Calculated properties

With PBEsol, we obtain for the neutral F self-interstitial (F(i)) in CaF2 (calcium fluoride) (Fm-3m, cubic) (24 atoms per supercell) a net spin moment of the cell of 1 μB and a largest spin moment on one atom of 0.464 μB.